PtSn3S6Te2 [Cm, No. 8], Al at the Sn position (next to 4 S and 2 Te), 1 of 12 replaced | r2SCAN meta-GGA | substitution energy -1.03 eV
PtTe(101) slab [P4_2/mmc, No. 131], 13.6-Å-thick slab | DFT-LDA | work function 5.11 eV
Al2O3 [P21/c], (001) surface, 10.1 Å film | MACE-MPA-0 (machine-learned potential) | surface energy 1.14 J/m2 [experiment: Al2O3 (phase not stated): mean surface energy = 0.9 J/m²]
Mo3S5Te [Cm, No. 8] | HISS | calculated smallest direct gap 2.160 eV | hole mass (harmonic mean over directions) 0.833 m_e